DFT results

amorphous Sb32Ge5Se63 by r2SCAN+rVV10 (remark: a learned potential made the glass) → average Z*(Ge) 2.52 e, average Z*(Sb) 3.24 e, average Z*(Se) -1.85 e
amorphous Al52Si35Hf13 oxide by r2SCAN+rVV10 (remark: a learned potential made the glass) → average Z*(Al) 2.80 e, average Z*(Hf) 4.34 e, average Z*(O) -1.82 e, average Z*(Si) 3.25 e